Computed values

At the r2SCAN+rVV10 level, V3MnCo4 [Im-3m] shows a crystallographic density D$_{x}$ of 7.80 g/cm3, a decomposition energy (negative if stable) of 31 meV atom⁻¹, a cohesive energy (E$_{coh}$) of 4.93 eV per atom and a N(E$_{F}$) of 0.49 per eV per atom.
At the r²SCAN level, hexagonal Mn$_{4}$NbW [P6$_{3}$mc] shows a crystallographic density D$_{x}$ of 9.80 g/cm3, a decomposition energy (negative if stable) of 54 meV atom⁻¹, a cohesive energy (E$_{coh}$) of 4.53 eV per atom and a N(E$_{F}$) of 0.62 per eV per atom.
According to r2SCAN+U, Ba2NiTe3O12 [R-3m] has a crystallographic density D$_{x}$ of 5.81 g/cm3 and a decomposition energy (negative if stable) of 52 meV atom⁻¹.
When BaMoO3 (perovskite type, Pm-3m) is measured, the density is 7.079 g/cm³ (X-ray cell volume). At the r²SCAN level, hexagonal BaMoO$_{3}$ [P6$_{3}$/mmc] shows a crystallographic density D$_{x}$ of 6.85 g/cm3, a decomposition energy (negative if stable) of 20 meV atom⁻¹, a cohesive energy (E$_{coh}$) of 5.86 eV per atom and a N(E$_{F}$) of 0.30 per eV per atom.